When La₆P₅ in C2/m, #12 is calculated with r²SCAN+rVV10, the rigidity modulus is 37.9 GPa, the Young's modulus is 94.5 GPa, the ν is 0.25, the D_calc is 5.04 g/cm³, the bulk modulus B is 62.3 GPa and the universal anisotropy is 0.82.